When tantalum niobium carbide (TaNbC2) [P4/mmm, #123] is calculated with PET-MAD-S 1.6 (machine-learned potential), the elastic stiffness coefficient c44 is 86.14 GPa, the Poisson's ratio (Hill) is 0.260, the longitudinal sound speed in the polycrystalline material is 6.121 km s⁻¹, the transverse sound velocity v_t of the polycrystalline aggregate is 3.485 km s⁻¹ and the Θ_D (elastic) is 515.4 K.